LAK on r²SCAN geometries run on a-InGaZnO4 (cooling rate 3 K/ps), O atom (bonded to 1 Ga and 2 Zn; 3.98 Å from the defect) at an O vacancy holding one H (charge -1; as H on metal; the missing O was bonded to 1 In, 1 Ga and 1 Zn; nearest metals In at 1.7 Å, Ga at 1.8 Å, Zn at 2.1 Å, Zn at 2.8 Å and Ga at 3.1 Å) (remark: such values missed their lab check; a learned potential made the glass; metals trap two of the electrons, and in HSE06 such forms are almost never as stable as charge +1) finished: ¹⁷O quadrupolar coupling constant C_Q = 4.23 MHz